## MgTiO₃ (C2/m)
DFT-PBE results
average distance between each Ti atom and its closest neighbour: 1.764 Å